Computed values

HSEsol predicts that L12 Mn3Ge (+1% biaxial strain parallel to (001)) (remark: doubtful) has an E_strained − E_unstrained of 1.000 meV per atom and an average of the two in-plane principal stresses (tension taken as positive) of 1.048 GPa.
PET-OMAD-S (machine-learned potential) predicts that CaLaNiCu (No. 38) (uniaxially strained by -3% along [001]) (remark: doubtful: it relaxed to a cell whose proportions differ from the given one's by over 8%) has an E_strained − E_unstrained of 2.991 meV per atom and a σ (uniaxial, tension positive) of -1.602 GPa.
DFT-PBEsol predicts that InAlN2 (No. 156) (+0.5% biaxial strain parallel to (11-20)) has an E_strained − E_unstrained of 0.610 meV per atom and an average of the two in-plane principal stresses (tension taken as positive) of 1.569 GPa.
DFT (LDA) predicts that tetragonal lead titanium oxide (No. 99) (+4.5% biaxial strain parallel to (110), zero out-of-plane strain) has an E_strained − E_unstrained of 36.30 meV per atom and an average of the two in-plane principal stresses (tension taken as positive) of 9.482 GPa.
hybrid DFT (HSE06) predicts that Ba2Au4ZnGaIn2 (No. 21) (+2% biaxial strain parallel to (001)) has an E_strained − E_unstrained of 1.935 meV per atom and an average of the two in-plane principal stresses (tension taken as positive) of 0.751 GPa.
PET-OMat-S (machine-learned potential) predicts that yttrium sesquiselenide (No. 12) (+3% biaxial strain parallel to (001)) has an E_strained − E_unstrained of 12.86 meV per atom and an average of the two in-plane principal stresses (tension taken as positive) of 2.259 GPa.
DFT (r2SCAN) gives Ga4AlP4As (No. 44) (-0.8% biaxial strain parallel to (010)) an E_strained − E_unstrained of 1.574 meV per atom and an average of the two in-plane principal stresses (tension taken as positive) of -1.529 GPa.
DFT-PBEsol predicts that 2H-SiC (P63mc) (+0.5% uniaxial strain along [11-20]) has an E_strained − E_unstrained of 0.355 meV per atom and a σ (uniaxial, tension positive) of 2.354 GPa.
rev-vdW-DF2 predicts that 1T-HfSe2 (P-3m1) (-1% uniaxial strain along [11-20]) has an E_strained − E_unstrained of 0.918 meV per atom and a σ (uniaxial, tension positive) of -1.146 GPa.
DFT-PBEsol predicts that normal spinel magnesium aluminum oxide (-3% biaxial strain parallel to (110)) has an E_strained − E_unstrained of 22.05 meV per atom and an average of the two in-plane principal stresses (tension taken as positive) of -12.22 GPa.
r²SCAN+rVV10 predicts that Pb4SnSTe4 (No. 166) (-1% biaxial strain parallel to (10-10)) has an E_strained − E_unstrained of 1.544 meV per atom and an average of the two in-plane principal stresses (tension taken as positive) of -0.785 GPa.
DFT (LDA) predicts that MnP-type nickel monosilicide (No. 62) (+1% biaxial strain parallel to (100)) has an E_strained − E_unstrained of 2.238 meV per atom and an average of the two in-plane principal stresses (tension taken as positive) of 2.989 GPa.
SevenNet-0 (machine-learned potential) predicts that L12 HfPt3 (-2.25% biaxial strain parallel to (001), zero out-of-plane strain) has an E_strained − E_unstrained of 27.61 meV per atom and an average of the two in-plane principal stresses (tension taken as positive) of -12.82 GPa.
DFT (r2SCAN) predicts that AlBN2 (No. 160) (uniaxially strained by -1.5% along [0001]) has an E_strained − E_unstrained of 4.176 meV per atom and a σ (uniaxial, tension positive) of -10.57 GPa.
DFT (LDA) gives In4GaP2Sb3 (R3m) (+1% biaxial strain in the (0001) plane) an E_strained − E_unstrained of 1.998 meV per atom and an average of the two in-plane principal stresses (tension taken as positive) of 1.099 GPa.
PET-OMAD-S (machine-learned potential) gives Al2TeSe4 (No. 87) (under uniaxial strain of -3% in the [110] direction, other dimensions fixed) an E_strained − E_unstrained of 3.260 meV per atom and a σ (uniaxial, tension positive) of -1.500 GPa.
WC predicts that YHOSe (No. 11) (-3% biaxial strain parallel to (001)) has an E_strained − E_unstrained of 12.91 meV per atom and an average of the two in-plane principal stresses (tension taken as positive) of -4.208 GPa.
DFT (r2SCAN) gives α-tellurium(IV) oxide (uniaxially strained by +2.4% along [100]) an E_strained − E_unstrained of 0.351 meV per atom and a σ (uniaxial, tension positive) of 0.382 GPa.
SevenNet-l3i5+D3(BJ) (machine-learned potential) predicts that SrZnC2O6 (No. 148) (+1.5% biaxial strain parallel to (10-10)) has an E_strained − E_unstrained of 1.823 meV per atom and an average of the two in-plane principal stresses (tension taken as positive) of 1.639 GPa.
GFN1-xTB (tight binding) gives GaAl2BP4 (No. 160) (-2.4% biaxial strain parallel to (0001)) an E_strained − E_unstrained of 12.75 meV per atom and an average of the two in-plane principal stresses (tension taken as positive) of -4.564 GPa.
SevenNet-0+D3(BJ) (machine-learned potential) predicts that SrCaI4 (No. 10) (+2% biaxial strain parallel to (100), zero out-of-plane strain) has an E_strained − E_unstrained of 3.515 meV per atom and an average of the two in-plane principal stresses (tension taken as positive) of 0.634 GPa.
r²SCAN+D3(BJ) predicts that arsenic(III) selenide (No. 12) (uniaxially strained by -3% along [100]) has an E_strained − E_unstrained of 3.050 meV per atom and a σ (uniaxial, tension positive) of -1.415 GPa.
DFT-PBEsol gives WZ indium(III) phosphide (uniaxially strained by +0.75% along [1-100]) an E_strained − E_unstrained of 0.375 meV per atom and a σ (uniaxial, tension positive) of 0.661 GPa.
DFT-PBEsol gives alpha-Si3N4 (P31c) (+2.25% shear strain between [0001] and [11-20]) an E_strained − E_unstrained of 2.045 meV per atom and a τ of 2.772 GPa.